* IrNi5 (Cm): PBEsol lattice constant a 9.213 Å, lattice constant b 2.546 Å, lattice constant c 5.926 Å, density 12.04 g/cm³, mean distance to the nearest neighbour 2.468 Å, β of the conventional cell 105.5 °